Computed values

[r2SCAN+U] TlBiMnF6 [P-31c]: in-plane (ab) electron effective mass = 2.8 m0, conduction-band effective mass along c = 2.4 m0
[r2SCAN shifted to the HSE06 gap + SOC] orthorhombic Ba3 Bi3 Sc1 [Cmce, No. 64]: refractive index along the a axis at 589 nm = 3.36, index of refraction along b at a wavelength of 589 nm = 3.71, index of refraction for c-polarized light (589 nm) = 3.65
[DFT-r2SCAN] rhombohedral In1 O6 Tl3 [R-3, No. 148]: average net Bader charge per Tl atom = 1.61 e, average net Bader charge per In atom = 1.96 e, average net Bader charge per O atom = -1.13 e
[DFT-r2SCAN] tetragonal Al4 Au1 Ni5 [P4/mmm, No. 123]: N(EF) = 0.45 per eV per atom
[r2SCAN+rVV10] triclinic C20H14CuN10O14S4 [P-1, No. 2]: local magnetic moment on Cu = 0.67 Bohr magnetons
[DFT-r2SCAN] TaPtGe [Pnma]: N(EF) = 0.45 per eV per atom
[DFT-HSE06] tetragonal Al2 Ba2 Cs1 F11 [I4/mmm, No. 139]: calculated minimum direct band gap = 9.60 eV, calculated band gap with SOC = 9.45 eV
[r2SCAN+U] triclinic Mn1 O24 P6 V5 [P1, No. 1]: C44 = 52.9 GPa, C55 = 51.6 GPa, C66 = 40.3 GPa, C14 = 4.1 GPa, C15 = -21.0 GPa, C16 = -11.5 GPa
[DFT-r2SCAN] tetragonal Ga1 Mg4 Rh1 [I4/mcm, No. 140]: zz component of the Ga electric-field-gradient tensor in its principal axis system = -6.53 ×10²¹ V/m², electric field gradient asymmetry η at the gallium nucleus = 0.00, size of the Ga NMR quadrupolar coupling CQ = 27.0 MHz, highest nuclear quadrupole resonance frequency of gallium = 13.5 MHz
[r2SCAN+rVV10] monoclinic Ac1 In2 Pu1 Te4 [P2/m, No. 10]: calculated minimum direct band gap = 0.32 eV, calculated band gap with SOC = 0.25 eV
[DFT-r2SCAN] monoclinic Ca1 S6 Y5 [C2/m, No. 12]: Im ε_inter at ħω = 0.5 eV = 74, Im ε_inter at ħω = 0.75 eV = 14, Im ε_inter at ħω = 1 eV = 5.0, Im ε_inter at ħω = 1.25 eV = 2.5, Im ε_inter at ħω = 1.5 eV = 1.6, Im ε_inter at ħω = 2 eV = 1.0
[r2SCAN+rVV10] tetragonal Ga2 Mg1 Se4 [I-42m, No. 121]: zz component of the Mg electric-field-gradient tensor in its principal axis system = -0.53 ×10²¹ V/m², electric field gradient asymmetry η at the magnesium nucleus = 0.00, size of the Mg NMR quadrupolar coupling CQ = 2.55 MHz, highest nuclear quadrupole resonance frequency of magnesium = 0.764 MHz, zz component of the Ga electric-field-gradient tensor in its principal axis system = 0.166 ×10²¹ V/m², electric field gradient asymmetry η at the gallium nucleus = 0.00
[r2SCAN shifted to the HSE06 gap + SOC] monoclinic Li2 Pb1 S1 Se3 Si1 [Cm, No. 8]: refractive index at 589 nm for light polarized at 65° to a = 3.00, refractive index n for 589 nm light polarised at 24° to the c axis = 3.30, index of refraction along b at a wavelength of 589 nm = 3.43
[DFT-r2SCAN] monoclinic Nb1 O2 [P2/c, No. 13]: Nb–O nearest-neighbor distance = 1.91 Å
[DFT-r2SCAN] hexagonal Al2 Co1 Ta6 [P-62m, No. 189]: ρλ along the worst axis = 52.7 ×10⁻¹⁶ Ω m²
[DFT-r2SCAN] tetragonal Pt9 Ti1 Zr2 [P4/mmm, No. 123]: Im ε_inter at ħω = 3 eV = 32, Im ε_inter at ħω = 5 eV = 9.9
[DFT-r2SCAN] rhombohedral Cu2 Pt1 Sr1 [R3m, No. 160]: spectral width of the indefinite-permittivity range = 0.00 eV, average interband contribution to Im(ε) in the 800–2500 nm range = 17
[DFT-r2SCAN] orthorhombic Cu4 Si1 Sr1 [Cmmm, No. 65]: ρλ along the worst axis = 15.8 ×10⁻¹⁶ Ω m²
[r2SCAN+rVV10] monoclinic C4H3NO4S4 [P2_1/c, No. 14]: formation energy relative to the convex hull = 290 meV per atom, cohesive energy = 4.51 eV/atom, ρ_calc = 2.13 g/cm^3
[DFT-r2SCAN] rhombohedral Au4 Rb10 Se1 [R-3m, No. 166]: formation energy per atom = -0.39 eV/atom
[DFT-r2SCAN] orthorhombic La1 O6 Sb1 Ti1 [Pna2_1, No. 33]: density of states effective mass for electrons = 2.3 m0, effective density of states in the conduction band at 300 K = 9e+19 cm^-3, energy separation to the next conduction band = 0.00 eV, hole eff. mass = 5.2 m0, valence band DOS mass = 6.5 m0, valence band effective density of states Nv at 300 K = 4.2e+20 cm^-3
[DFT-r2SCAN] TiTaNi3 [C2/m]: size of the Ta NMR quadrupolar coupling CQ = 603 MHz, highest nuclear quadrupole resonance frequency of tantalum = 123 MHz
[DFT-r2SCAN] tetragonal Co8 Mo1 [I4/mmm, No. 139]: average net Bader charge per Mo atom = 0.51 e, average net Bader charge per Co atom = -0.06 e
[DFT-r2SCAN] tetragonal Au1 Ru1 Sc2 [P4/mmm, No. 123]: average net Bader charge per Sc atom = 1.56 e, average net Bader charge per Ru atom = -1.69 e, average net Bader charge per Au atom = -1.43 e